DFT results

## reaction of HCl with In(OH)2(H2O)–PH2 (model compound for InP) that cleaves the In–P linkage in aqueous solution, 3 more waters included explicitly, 1 mol dm⁻³ etchant with its components already associated, metal first takes up the new ligand
ωB97M-V/SMD//B3LYP-D4 results
remark: this method missed its lab check; includes the metal's uptake of water; the metal may hold too few waters
In–Cl-forming, In–O-breaking TS1 electronic energy relative to separated reactants: -104.0 kJ mol⁻¹

## monoclinic hafnium(IV) oxide [P21/c, monoclinic], Ti-O pair (Ti_Hf–O_i), charge -1, spin 1/2, about C1 symmetry, nucleus: Ti with 7 O at 1.86 to 2.52 Å, part of the defect, 3.61 Å from the atom with the most spin
DD-PBE0 on HSE06 geometries results
remark: transition-metal guests' couplings missed their lab check; this charge is never the stable one
A_iso(⁴⁷Ti): -0.12 MHz
dipolar hyperfine constant T for ⁴⁷Ti (A∥ = a_iso + 2T): -0.07 MHz

## bare Ru(0001), band of the skeletal bend at C bonded to O and Ru (mixed with the skeletal bend at Ru bonded to C and 9 Ru; 2 modes per cell) at the reacting site after the step Ni(CO)4 → Ni(CO)3* + CO*, 1.0 nm² cell
rev-vdW-DF2 results
remark: such values missed their lab check in r2SCAN+rVV10; the product may have lower forms
intensity-weighted centroid of the harmonic frequencies: 409 1/cm

## Al2O3 on Al0.25Ga0.75N(0001), N atom (bonded to 3 Al at 1.81 to 1.82 Å; 0.0 Å from the defect's centre; 1.3 Å into the Al0.25Ga0.75N from the interface at the N face (000-1) of Al0.25Ga0.75N) at an N dangling bond (backed by three Al) (charge -1; 1.3 Å into the Al0.25Ga0.75N from the interface at the N face (000-1) of Al0.25Ga0.75N) in a stack
r²SCAN ΔSCF on HSE06 geometries results
remark: atoms' shifts narrowly missed their lab check; one small model of the interface; the glass has partly ordered
N 1s core-level shift (CLS) from the mean binding energy inside the Al0.25Ga0.75N in the absence of the defect: -2.08 eV

## gas-phase conversion of MoO(CH3O)2Cl2 to MoO(CH3O)3Cl via protonolysis by CH3OH with release of HCl
r²SCAN-D4//ωB97X-D3(BJ) results
remark: the same calculation in ωB97M-V missed its lab check on transition metals' reaction enthalpies
enthalpy of reaction at 298 K: 14.1 kJ mol⁻¹

## amorphous Ta75Si25 with one Ta atom replaced by Bi, averaged over sites
r2SCAN results
remark: not checked against measurements; a learned potential made the glass; only 2 sites gave a value; sites were chosen for an easy hop of the host's atom
attractive interaction energy with a neighbouring Ta vacancy (negative if repulsive): 0.66 eV

## 4H-carborundum [P63mc, hexagonal], Ti-for-C substitution (Ti_C), 4H, hexagonal C site, q=+1, 1 unpaired e⁻, Ti displaced into a vacancy–interstitial pair-like geometry
r2SCAN results
on-site force constant of Ti along the softest direction: 19.9 eV/Å²
middle eigenvalue of the on-site force-constant matrix of Ti: 29.9 eV/Å²
maximum principal value of the onsite force-constant tensor Φii of the titanium atom: 30.1 eV/Å²

## the reaction Rh(acac)(cod)* → Rh(cod)* + acac* on Rh(211) precovered with 11.2 H per nm², 1.78 nm² cell, acac: acetylacetonate, cod: 1,5-cyclooctadiene
harmonic transition-state theory on rev-vdW-DF2 results
remark: this method missed its lab check on clean surfaces' barriers; only an estimate, as no saddle converged; may be too fast, as any rise to the separated fragments isn't counted
log10 of the forward rate coefficient in s⁻¹ at 200 °C: 10.3
log10 of the forward rate coefficient in s⁻¹ at 300 °C: 11.0
log10 of the forward rate coefficient in s⁻¹ at 400 °C: 11.5

## hydrogenated a-SiCN containing 21 atom % H (Si46N32C26H28 supercell), reaction Si-H + H2 → Si-H + H2 of one molecule with one Si-H bond, at one 1.49 Å bond picked as typical, with the attacked Si bonded to 1 H, 1 N and 2 C, and the leaving H to 1 Si, at the transition state
r²SCAN+rVV10 results
remark: the glass is a bond-switching model; other bonds change too
Bader charge on the attacked Si atom: 2.86 e
leaving H Bader charge: -0.39 e
atoms-in-molecules (AIM) net charge of the molecule's attacking hydrogen: -0.47 e
net Bader charge on the transferring H: 0.07 e

## a-Ga2O3, O atom (bonded to 3 Ga at 1.83 to 1.89 Å), pristine, quenched model 7
r²SCAN with semicore states results
remark: such values missed their lab check; a learned potential made the glass
oxygen-17 quadrupolar coupling C_Q: 4.92 MHz

## Si-O bond breaking by H2O, with assistance from H3PO4, in the water-solvated Si(OSiH3)(OH)2-OH cluster model of SiO2, 3 extra explicit H2O, [etchant] = 1 M, associative pathway
PBE0-D3(BJ)/SMD//B3LYP-D4 results
remark: this method missed its lab check; in ωB97M-V/SMD it lies below a neighboring minimum, so is no barrier from that side
relative Gibbs energy of TS1 (Si-O bond forming and H transfer, 25 °C, separated reactants taken as zero): 64.5 kJ mol⁻¹
Gibbs free energy of TS2 (Si–O bond cleavage with 2 H transfers) relative to the separated reactants at 25 °C: 73.9 kJ mol⁻¹

## clean (0001) surface of cobalt, band of the wag of CH2 bonded to C and S (mixed with the rock of CH3 bonded to C; one mode per cell) at the reacting site after the step EtSH → SEt* + H* (EtSH dissociates at a bond to H), computational cell 0.8 nm² in area
r²SCAN+rVV10 results
remark: not checked against measurements; the product may have lower forms
IIR per cell (E ⊥ surface): 12 km/mol